Computed values

When SnGeSeTe in P21/m, #11 is calculated with hybrid DFT (HSE06), the calculated smallest direct gap is 0.737 eV.

When CSe2 in P42/mnm (at 4.5 GPa) is calculated with r2SCAN+rVV10, the calculated smallest direct gap is 1.665 eV.

We ran RS-DDH on WCa3O6 in P21/c, #14 (pressure: 3 GPa) and found that its calculated smallest direct gap is 5.546 eV.

We ran hybrid DFT (HSE06) on Nb2Ca2O7 in C2/m, #12 and found that its calculated smallest direct gap is 5.882 eV.

We ran PBEsol+D3(BJ) on AlCl2Br in C2/m, #12 and found that its calculated smallest direct gap is 4.568 eV.

When Y2C3N6 in C2/m, #12 ((001) biaxial strain, ε = +2.4%) is calculated with DD-r2SCANH, the calculated smallest direct gap is 4.605 eV.

When Hf2Ni2AlAs in I-42d (+1% uniaxial strain along [001]) is calculated with DD-r2SCANH, the calculated smallest direct gap is 0.852 eV.

We ran PBEsol+D3 on LaF2I in R-3m (+3% biaxial strain in the (0001) plane, other dimensions held) and found that its calculated smallest direct gap is 2.976 eV.

We ran DFT (r2SCAN) on AlGa2Sb2P in Imm2, #44 and found that its calculated smallest direct gap is 1.194 eV.

We ran evGW0@r2SCAN on Al2Ga2ZnMgO8 in Imm2, #44 ((001) biaxial strain, ε = -1.5%) and found that its calculated smallest direct gap is 6.528 eV and its median energy of the optical transitions is 14.63 eV.

We ran HSE06+D3 on InGeTe3 in R-3, #148 and found that its calculated smallest direct gap is 1.303 eV.

When Cu2RbCsSSe in Amm2, #38 is calculated with hybrid DFT (HSE06), the calculated smallest direct gap is 2.659 eV.

When PbC2O4 in C2/c is calculated with r2SCAN+rVV10, the calculated smallest direct gap is 3.177 eV.

We ran hybrid DFT (HSE06) on InCs2F5 in P4/mmm, #123 and found that its calculated smallest direct gap is 7.040 eV.

We ran r2SCAN+D3(BJ) on Cs2GeCl5Br in I4mm, #107 and found that its calculated smallest direct gap is 2.155 eV.

When Cd6MgS7 in R3m, #160 ((0001) biaxial strain, ε = +1.5%) is calculated with hybrid DFT (HSE06), the calculated smallest direct gap is 2.303 eV, the energy relative to the unstrained cell is 2.956 meV/atom and the mean in-plane stress, positive in tension is 1.453 GPa.